First-principles data

Q: What does r2SCAN meta-GGA give for hexagonal SrNi3Au2 (space group P6/mmm, no. 191)?
A: The absorption of a small sphere in water (400 to 700 nm) is 19 μm²/μm³ and the absorption of a small sphere in water (700 to 1350 nm) is 5.1 μm²/μm³.

Q: What does r2SCAN meta-GGA give for orthorhombic Y2RhIn3 (space group Pmm2, no. 25)?
A: The absorption of a small sphere in water (400 to 700 nm) is 18 μm²/μm³ and the absorption of a small sphere in water (700 to 1350 nm) is 5.2 μm²/μm³.

Task: estimate the r2SCAN meta-GGA result for cubic MgIrBi (space group F-43m, no. 216).
Answer: absorption of a small sphere in water (400 to 700 nm) 22 μm²/μm³ and absorption of a small sphere in water (700 to 1350 nm) 6.8 μm²/μm³

Q: What does r2SCAN meta-GGA give for tetragonal Sr4Ag2N (space group I4/mmm, no. 139)?
A: The absorption of a small sphere in water (400 to 700 nm) is 29 μm²/μm³ and the absorption of a small sphere in water (700 to 1350 nm) is 13 μm²/μm³.